DFT results

compound & symmetry & theory & computed min. direct gap [eV] \\
\hline
rhombohedral K$_2$Sn$_2$O$_3$ & - & hybrid DFT (HSE06) & 1.64 \\
NaTaN$_2$ & #166 & hybrid DFT (HSE06) & 2.93 \\